Computed values

- SnAu$_2$O$_3$ in #19, start: HSE06: G0W0@HSE06 smallest direct quasiparticle gap from G0W0 on top of HSE06 1.30 eV, G0W0 offset of the lowest direct gap above the band gap (HSE06 starting point) 0.00 eV